Simulation summary

Crystal & Symmetry & System & Method & Remark & Result \\
\hline
La$_{4}$PTe$_{2}$O & P2/m, #10 & - & BEEF-vdW & - & density of states within about 0.2 eV of the Fermi level 0.497 states/eV per atom \\
Hf$_{2}$NbGa & Cmcm, #63 & - & LDA & - & density of states within about 0.2 eV of the Fermi level 0.835 states/eV per atom \\
CoPtAgCu & Pmm2, #25 & lattice parameters set to CoNiAgCu values & r²SCAN+rVV10 & - & density of states within about 0.2 eV of the Fermi level 0.482 states/eV per atom; mean Fermi velocity 5.072 10⁵ m/s; spin polarisation near the Fermi level -35.94 %; largest spin moment on one atom 2.013 μB \\
Zr2Ag & Cmmm & on the lattice of Ti2Ag & PBEsol & - & density of states within about 0.2 eV of the Fermi level 1.307 states/eV per atom \\
WTiS$_{4}$ & Cm, #8 & - & HSE06+D3(BJ) & - & density of states within about 0.2 eV of the Fermi level 0.225 states/eV per atom \\
HfTaW$_{2}$Ge$_{2}$ & P4mm, #99 & lattice parameters set to HfTaV$_{2}$Ge$_{2}$ values & MS-B86bl & - & density of states within about 0.2 eV of the Fermi level 0.489 states/eV per atom \\
Ga$_{4}$BN$_{4}$Sb & R3m, #160 & - & vdW-DF2 & - & density of states within about 0.2 eV of the Fermi level 0.082 states/eV per atom \\
HfInS2 & R-3m & - & r²SCAN+rVV10 & - & density of states within about 0.2 eV of the Fermi level 0.380 states/eV per atom; mean Fermi velocity 6.385 10⁵ m/s \\
V$_{2}$MoNi & P4/mmm, #123 & at a pressure of 1.5 GPa & LDA & - & density of states within about 0.2 eV of the Fermi level 1.278 states/eV per atom \\
chalcopyrite CuTlTe$_{2}$ & - & - & PBEsol & - & density of states within about 0.2 eV of the Fermi level 0.131 states/eV per atom \\
Ir$_{2}$PbB$_{2}$ & I4/mmm, #139 & - & PBEsol & doubtful & density of states within about 0.2 eV of the Fermi level 0.490 states/eV per atom \\
Sr$_{5}$Ag & P4/mmm, #123 & - & vdW-DF3-opt2 & - & density of states within about 0.2 eV of the Fermi level 1.062 states/eV per atom \\
PtCuPTe$_{2}$ & Cmc2$_{1}$, #36 & +1% equibiaxial strain in (100) & r2SCAN & - & density of states within about 0.2 eV of the Fermi level 0.231 states/eV per atom; energy relative to the unstrained cell 2.166 meV/atom; mean in-plane stress, positive in tension 1.571 GPa \\
GaSe & Fm-3m & - & r2SCAN & - & density of states within about 0.2 eV of the Fermi level 0.410 states/eV per atom; mean Fermi velocity 9.725 10⁵ m/s; energy relative to the I4/mmm structure 39.41 meV/atom \\
BAl$_{3}$N$_{2}$P$_{2}$ & P3m1, #156 & - & HSE06 & - & density of states within about 0.2 eV of the Fermi level 0.057 states/eV per atom \\
Ta$_{3}$Ir$_{4}$Ag & P4/mmm, #123 & - & WC & - & density of states within about 0.2 eV of the Fermi level 0.827 states/eV per atom \\
AuCuIn$_{2}$O$_{2}$Se$_{2}$ & P$\bar{4}$m2, #115 & - & r2SCAN & - & density of states within about 0.2 eV of the Fermi level 0.192 states/eV per atom \\
La$_{3}$RuGa & Fmmm, #69 & +4.5% shear deformation between [001] and [100] & PBEsol & - & density of states within about 0.2 eV of the Fermi level 0.751 states/eV per atom; energy relative to the unstrained cell 2.315 meV/atom; shear stress 0.651 GPa \\
TiTa5Ge3 & R3 & - & r2SCAN & - & density of states within about 0.2 eV of the Fermi level 0.418 states/eV per atom \\
C15 CaPt$_{2}$ & - & lattice parameters set to CaRh$_{2}$ values & LDA & - & density of states within about 0.2 eV of the Fermi level 0.713 states/eV per atom \\
Ni$_{3}$AgInBi & P$\bar{6}$m2, #187 & - & LDA & - & density of states within about 0.2 eV of the Fermi level 0.514 states/eV per atom \\
Ta4VTi5 & P4/mmm & on the lattice of Ta4VMn5 & BEEF-vdW & - & density of states within about 0.2 eV of the Fermi level 1.521 states/eV per atom \\
Sb$_{3}$Te$_{2}$S$_{2}$ & C2/m, #12 & - & PBEsol & - & density of states within about 0.2 eV of the Fermi level 0.434 states/eV per atom \\
NbS & P$\bar{6}$m2, #187 & under uniaxial strain of +0.75% in the [1$\bar{1}$00] direction & rev-vdW-DF2 & - & density of states within about 0.2 eV of the Fermi level 0.632 states/eV per atom; mean Fermi velocity 5.507 10⁵ m/s; energy relative to the unstrained cell 0.580 meV/atom; uniaxial stress, positive in tension 1.645 GPa \\